## SrGa2Se4 (strontium selenogallate) (space group Cccm), -1.2% (010) biaxial strain
MACE-MPA-0 (machine-learned potential) results
energy difference ΔE with respect to the unstrained lattice: 2.008 meV per atom
mean biaxial stress (tension positive): -0.995 GPa

## Ti3Pt3GeSi2 (space group P-6), shear strain of +3.38% between the [1-100] and [0001] directions
DFT (PBE) results
energy difference ΔE with respect to the unstrained lattice: 5.031 meV per atom
shear component of the stress tensor: 3.107 GPa

## W2Si3C5 (space group I-4m2), -1% (001) biaxial strain
DFT (PBEsol) results
energy difference ΔE with respect to the unstrained lattice: 2.802 meV per atom
mean biaxial stress (tension positive): -3.791 GPa

## MgZnSn2O6 (space group R3), +1.5% biaxial strain in the (0001) plane
rigid-ion Morse (force field) results
energy difference ΔE with respect to the unstrained lattice: 5.356 meV per atom
mean biaxial stress (tension positive): 4.963 GPa

## Na2ZnHfO4 (space group C2/m), shear strain of +2.4% between the [010] and [100] directions
DFT (PBEsol) results
energy difference ΔE with respect to the unstrained lattice: 0.934 meV per atom
shear component of the stress tensor: 1.070 GPa

## CdZnO2 (space group P-4m2), (100) biaxial strain, ε_∥ = +1%, ε_⊥ = 0
DFT (PBE) results
energy difference ΔE with respect to the unstrained lattice: 1.964 meV per atom
mean biaxial stress (tension positive): 2.360 GPa

## BaPbHf2O6 (space group Pmm2), +2.4% strain along the [001] axis, no transverse cell relaxation
DFT (PBEsol) results
energy difference ΔE with respect to the unstrained lattice: 6.054 meV per atom
longitudinal stress in uniaxial tension (+) or compression (−): 5.589 GPa

## FeCo2Pt (space group Pmm2), [010] axis strained uniaxially by +0.8%
PET-OMat-S (machine-learned potential) results
energy difference ΔE with respect to the unstrained lattice: 0.651 meV per atom
longitudinal stress in uniaxial tension (+) or compression (−): 2.104 GPa